Q: What does r²SCAN give for Mg2PbHg3Se3Te3 [Cm]?
A: The lowest optical-branch frequency at the BZ center (negative for an imaginary mode) is 23.70 cm^-1.

Task: estimate the PET-OMat-S (machine-learned potential) result for FeAu5 [Cmmm].
Answer: lowest optical-branch frequency at the BZ center (negative for an imaginary mode) 57.70 cm^-1

Q: What does GGA-PBEsol give for magnesium selenide [R3m] (-0.8% axial strain in the [1-100] direction)?
A: The lowest optical-branch frequency at the BZ center (negative for an imaginary mode) is 46.64 cm^-1, the direction-averaged lattice contribution to the thermal conductivity at 300 K is 13.13 W/m·K, the basal-plane (⊥ c) lattice thermal conductivity at T = 300 K is 13.53 W/m·K, the lattice thermal conductivity in the c direction at 300 K is 12.33 W/m·K and the direction-averaged lattice contribution to the thermal conductivity at 300 K with every element isotopically pure is 13.96 W/m·K.

Q: What does rVV10 give for In3GaSe3S [Cm] (+1.5% uniaxial strain along [001], other dimensions held)?
A: The lowest optical-branch frequency at the BZ center (negative for an imaginary mode) is 41.17 cm^-1.